DFT-PBEsol run on USi3 (uranium trisilicide) [Pm-3m], (111)-oriented surface, 11.5 Å slab finished: vacuum work function = 3.9 eV
hybrid DFT (HSE06) run on MgGa5 [C2/m], (110)-oriented surface, 3.7 Å slab (remark: doubtful) finished: vacuum work function = 4.3 eV
hybrid DFT (HSE06) run on Sc2IrCo [Fm-3m], (110)-oriented surface, 4.4 Å slab (remark: doubtful) finished: vacuum work function = 3.3 eV
rev-vdW-DF2 run on PtSeTe [P21/m], (010)-oriented surface, 9.8 Å slab finished: vacuum work function = 5.1 eV